When the breakup of surface-bound HCN into an adsorbed CH fragment and one nitrogen adatom on the scandium/silicon-terminated (010) face of ScSi (c the shortest axis, b the longest) is calculated with harmonic transition-state theory on RPBE//rev-vdW-DF2 (remark: a lower minimum than the products' lies just after the saddle), the log10(k<sub>rev</sub>/s⁻¹) at 300 °C, per site at unit coverages is 3.1.

When the reaction Ru(dmbd)(CO)3* → Ru(CO)3* + dmbd* on Ru(0001) precovered with 3.8 CO per nm² (1.59 nm² cell, dmbd: 2,3-dimethylbutadiene) is calculated with rev-vdW-DF2 (remark: this method missed its lab check on clean surfaces' barriers; the barrier may be far too high, as the top wasn't joined to the reactant; no saddle, as the path falls straight to the products), the highest energy on the proposed pathway, relative to the vapour-phase reactant is -3.21 eV.

We ran r2SCAN-D4//ωB97X-D3(BJ) on the gas-phase ion-pair formation e⁻ + TeCl(OtBu) → TeCl⁻ + OtBu⁺ (rearranged) + e⁻ (remark: not checked against measurements) and found that its E<sub>th</sub> (thermochemical, 0 K) is 5.87 eV.

We ran r2SCAN ΔSCF on r2SCAN+rVV10 geometries on a surface O atom (bonded to 4 La; 0.9 Å below the adsorbate-free surface's top heavy atom) beside reacted HBr (split into Br (on La) and H (on O)) on clean hexagonal La<sub>2</sub>O<sub>3</sub>(0001) (at a coverage of 0.83/nm²) (remark: its lab check passed, but had no case like this; the substrate's O line converged slowly; other products may be lower) and found that its O 1s CLS in the initial-state approximation, relative to the substrate peak is -0.28 eV.

When an O atom (bonded to 1 Ga and 2 Zn; 3.24 Å from the defect) at an O vacancy (charge 0; the missing O was bonded to 2 Ga and 1 Zn; nearest metals Ga at 1.5 Å, Ga at 1.7 Å, Zn at 2.6 Å, Zn at 3.2 Å and Ga at 3.6 Å) in Ga-Zn-O in the amorphous phase (Ga:Zn at. ratio 2:1) is calculated with DFT (r2SCAN) (remark: not checked against measurements; a learned potential made the glass; with the core hole its sign may differ), the initial-state O 1s core-level binding energy shift relative to the O average in the defect-free film is -0.23 eV and the O 1s BE shift (initial state only, same atom, defective minus pristine) is 0.20 eV.

When an O atom (bonded to 3 Ga; 3.95 Å from the defect) at an O vacancy (charge +2; the missing O was bonded to 1 Ga and 2 Zn; nearest metals Ga at 2.2 Å, Zn at 2.4 Å, Zn at 2.6 Å, Ga at 3.2 Å and Ga at 3.5 Å) in In-Ga-Zn oxide (amorphous, 1:4:1 metal atomic ratio) is calculated with DFT (r2SCAN) (remark: not checked against measurements; a learned potential made the glass; includes a lasting rearrangement of the glass; without the cell's charged background, about 0.2 eV higher per unit of positive charge; with the core hole its sign may differ), the initial-state O 1s core-level binding energy shift relative to the O average in the defect-free film is 0.74 eV and the O 1s BE shift (initial state only, same atom, defective minus pristine) is -0.01 eV.

When the reaction HfCpCl3* → HfCl3* + (Cp)* on Si-terminated HfSi(210) (axes b < c < a) is calculated with r2SCAN+rVV10//rev-vdW-DF2 (remark: the same calculation in rev-vdW-DF2 missed its lab check; DFT didn't follow the whole path), the E<sub>TS</sub> − E<sub>IS</sub>, with the adsorbed reactant as initial state is 0.83 eV and the apparent activation barrier, referenced to the gas-phase reactant is -1.66 eV.

We ran HSE06//r2SCAN+rVV10 on the reaction O(surface) + 2 HBr(g) → 2 Br(surface) + H2O(g) on initially bare (1-102) surface of α-Al<sub>2</sub>O<sub>3</sub> after O → 2 Br exchange at 6.6 O sites per nm² (cell area 1.22 nm²) (remark: not checked against measurements; a rebuilt layer, which a real surface needn't reach) and found that its avg. reaction energy, zero to current coverage is -0.32 eV and its coverage-averaged reaction energy, 4.1 nm⁻² → this coverage is 0.41 eV.

When a Cl atom (bonded to Mo, and to Ta of the surface; Cl-Mo 2.42 Å, Cl-surface Ta 2.40 Å) of intact adsorbed MoOCl4 on clean, distorted cubic TaN(100) surface (at a coverage of 0.65/nm²) is calculated with PBEsol ΔSCF on r2SCAN+rVV10 geometries (remark: its lab check passed, but had no case like this; the thin slab distorts; the surface is metastable, as it has a lower form; partly dissociated, with a bond stretched by over 18%; the slab is probably too thin, so it may be 0.4 eV off; at best metastable, as a reacted form is lower), the Cl 2p3/2 BE (vs. E<sub>F</sub>, one-point calibration to experiment) is 199.38 eV.

When the aqueous half-reaction [VOF(H2O)4]⁺ + e⁻ ⇌ [VF(OH)2(H2O)3] is calculated with PBE0-D3(BJ)/SMD//B3LYP-D4 with no outer waters and a literature proton hydration energy (remark: the same calculation in ωB97M-V/SMD missed its lab check; the method's mean absolute error on like measurements is 0.38 V), the standard reduction potential E° versus the standard hydrogen electrode is 0.12 V.

When magnesium substituting for hafnium near the interface of amorphous HfO<sub>2</sub> on amorphous SiO<sub>2</sub> (at a depth of 0.2 Å in amorphous SiO<sub>2</sub> from interface 2, 7-fold coordinated by O) is calculated with hybrid DFT (HSE06) (remark: one site in one model; includes a wider rearrangement of the stack; involves a charge at which the stack's own anions bond to each other; not converged with the cell's size; this method missed its lab check; includes rebonding), the mass-weighted displacement ΔQ between charge states 0 and -2 is 21.5 amu^½ Å.

We ran HISS on As on O's site in wurtzite ZnO (P63mc) (net spin 2 μB at charge +1 and 1 μB at charge 0) (remark: this method missed its lab check) and found that its (+/0) defect level above the top of the valence band is 1.82 eV and its (+/0) defect level below the bottom of the conduction band is 1.64 eV.

We ran ωB97X-D3(BJ) on the reactant complex of the gas-phase abstraction Cu(Me-amd) + O → Cu(CH3NC(CH3)NCH2) + OH (triplet; Me-amd: N,N'-dimethylacetamidinate) and found that its molar entropy at 298 K and 1 bar referenced to the isolated reactants is -114.7 J/(mol K), its d(Cu–O) of the additional bond between the reactants is 1.76 angstrom, its Mayer bond order of the extra copper–oxygen bond connecting the two reactant fragments is 1.11, its net Hirshfeld charge on the first reactant moiety is 0.36 e and its summed atomic spin populations Σρ_spin of the reactant 1 fragment is 0.85.

We ran LAK on r2SCAN geometries on an O atom (bonded to 2 In and 2 Ga; 2.72 Å from the defect) at an O vacancy holding one H (charge -1; as H on metal; the missing O was bonded to 2 In, 1 Ga and 1 Zn; nearest metals Zn at 1.8 Å, Ga at 2.0 Å, In at 2.2 Å, In at 2.6 Å and In at 3.3 Å) in amorphous In-Ga-Zn oxide (In:Ga:Zn = 3:2:1) (remark: such values missed their lab check; a learned potential made the glass; it may ionize in a larger cell; metals trap two of the electrons, and in HSE06 such forms are almost never as stable as charge +1; includes a lasting rearrangement of the glass) and found that its ¹⁷O QCC (C_Q) is -2.85 MHz.

When the reaction O-SiCl3* + H2 → O-SiHCl2* + HCl (co-reactant's ligand exchange; following O-H* + SiCl4 → O-SiCl3* + HCl; the grafted Si is bonded to one O of the surface) on low-cristobalite SiO<sub>2</sub>(101) carrying 4.9 single (Q³) SiOH groups per 100 Å² (simulation cell of area 1.63 nm²) is calculated with transition-state theory on r2SCAN+rVV10 (remark: this method missed its lab check on barriers), the log10(r/s⁻¹) per free site from the gas at 1 Torr and 100 °C is -25.5, the log10(r/s⁻¹) per free site from the gas at 1 Torr and 200 °C is -19.3, the log10(r/s⁻¹) per free site from the gas at 1 Torr and 300 °C is -15.2 and the log10(r/s⁻¹) per free site from the gas at 1 Torr and 400 °C is -12.3.

When the reaction Ge-Se + CH3OH → Ge-OCH3 + H-Se of one molecule with one Ge-Se bond in amorphous GeSe (at one 2.41 Å bond picked for a low transition state and for a low product, with the attacked Ge bonded to 1 Se and 3 Ge, and the leaving Se to 2 Ge at an angle of 113° to the bond) is calculated with transition-state theory on r2SCAN+rVV10 (remark: not checked against measurements; a learned potential made the glass; the attacked bond doesn't fully break; no tunnelling or back reaction), the decadic logarithm of the kinetic prefactor in s⁻¹ with the zero-point vibrational term at 25 °C is 15.0, the decadic logarithm of the rate coefficient in s⁻¹ for a molecule in the site neighbouring the bond at 400 °C is 1.4, the log10 of the reaction rate per bond in s⁻¹ at 400 °C, in equilibrium with the gas at 1 bar is -1.3, the decadic logarithm of the kinetic prefactor in s⁻¹ with the zero-point vibrational term at 400 °C is 13.6, the decadic logarithm of the rate coefficient in s⁻¹ for a molecule in the site neighbouring the bond at 900 °C is 6.2 and the log10 of the reaction rate per bond in s⁻¹ at 900 °C, in equilibrium with the gas at 1 bar is 1.5.